DFT results

Within PBE, the (1 0 0) surface plane of orthorhombic TiPdSi₂ (Pmn2₁) (3.9 Å film) is found to have a workfunction of 4.36 eV.
Within PBEsol, a sheet of TaPtS3Se (remark: doubtful) is found to have a workfunction of 4.96 eV.
Within PBE, a (110) surface slab of Nb (about 9 Å thick) is found to have a workfunction of 4.51 eV.
The (1 0 0) surface plane of orthorhombic PbSi₂C₃ (Imm2) (4.9 Å film) was studied in PW91, where its workfunction equals 4.43 eV.
The (1 1 0) surface plane of cubic Ni (Fm3̄m) (13.5 Å film) was studied in PBEsol, where its workfunction equals 4.59 eV. Measurements on it find a work function of 5.04 eV (fcc, single crystal, (110) face, photoemission).
The (110) surface of half-Heusler ScNiSb (F-43m) (6.4 Å film) was studied in PBEsol, where its workfunction equals 4.05 eV.
Within PBEsol, the (1 0 0) surface plane of monoclinic Mg₄PdZn (C2/m) (5.0 Å film) is found to have a workfunction of 2.80 eV.
The (1 0 0) surface plane of FeB-type HfSi (Pnma) (13.8 Å film) was studied in PBEsol, where its workfunction equals 2.48 eV.
Within PBEsol, the (1 1 0) surface plane of B2 CoFe (15.8 Å film) is found to have a workfunction of 5.01 eV.
Within PBEsol, the (0 0 1) surface plane of face-centered cubic Al (22.1 Å film) is found to have a workfunction of 4.30 eV. As measured, it has a work function of 4.41 eV (fcc, (001) face).
The (010) surface of ZrTiSiGe (P21/m) (3.7 Å film) was studied in PBE, where its workfunction equals 4.06 eV.
Within revPBE, the (1 0 0) surface plane of orthorhombic Pd₂GeSi (Pmn2₁) (3.5 Å film) is found to have a workfunction of 4.59 eV.